Simulation summary

We ran transition-state theory on optB88-vdW//r2SCAN+rVV10 (no better than guessing on published processes) on the initial uptake of (cyclopentadienyl)tris(dimethylamido)hafnium after the inhibitor bis(dimethylamino)dimethylsilane (100 Pa; a layer with a one-molecule gap in each cell wherever it stays) on bare Cu(111) vs. a-HfO₂ (6.7 OH/nm²) (precursor at 10 Pa) (remark: r2SCAN+rVV10 missed its lab check on sticking probabilities; first steps on ideal surfaces, not a film's selectivity; one patch of a glass that a learned potential made; this approach missed its lab check on selectivity; uptake on Cu(111) may be too high; uptake on HfO2 is rough) and found that its log10 of the ratio of the uptake rate on Cu(111) to that on HfO₂ at 150 °C is -0.1, its log10 of the ratio of the uptake rate on Cu(111) to that on HfO₂ at 250 °C is -0.2 and its log10 of the ratio of the uptake rate on Cu(111) to that on HfO₂ at 350 °C is 0.6.